{"compound": "unsupported 6-cation-layer HfO2 (-111) slab cleaved from the monoclinic P21/c phase", "system": "with 2 H2O taken up on each face, doped with 2 Gd for Hf and 1 O vacancy per 44 Å² cell, dopants in the second cation layer", "method": "PBEsol on r²SCAN+rVV10 geometries", "remark": "not checked against measurements", "solution energy relative to bixbyite Gd2O3 and monoclinic HfO2 [eV per Gd]": 0.472}
{"compound": "free-standing (101)-oriented anatase TiO2 film (I41/amd, 6 cation layers thick)", "system": "2×1 cell, bare, doped with 2 Gd for Ti and 1 O vacancy per 39 Å² cell, dopants in the second cation layer", "method": "one-shot HSE06 on r²SCAN+rVV10 orbitals and geometries", "remark": "not checked against measurements", "solution energy (taking up bixbyite Gd2O3 and giving off rutile TiO2) [eV per Gd]": 0.834}
{"compound": "unsupported 6-cation-layer Hf0.5Zr0.5O2 (-111) slab cleaved from the monoclinic P21/c phase", "system": "Hf and Zr in alternate planes, with 2 H2O taken up on each face, doped with 2 Gd for Hf and 1 O vacancy per 44 Å² cell, dopants in the middle layers", "method": "one-shot HSE06 on r²SCAN+rVV10 orbitals and geometries", "remark": "not checked against measurements", "solution energy relative to bixbyite Gd2O3 and monoclinic HfO2 [eV per Gd]": 0.729}
{"compound": "unsupported (111) thin film of fluorite-structured CeO2 (Fm-3m) with 6 cation layers", "system": "1×2 cell, bare, doped with 2 Gd for Ce and 1 O vacancy per 102 Å² cell, dopants in the second cation layer", "method": "r²SCAN+rVV10", "remark": "not checked against measurements", "solution energy (taking up bixbyite Gd2O3 and giving off fluorite CeO2) [eV per Gd]": 0.140, "change in vacuum-level discontinuity on dopant incorporation (surface near the dopants minus remote surface) [eV]": -0.43}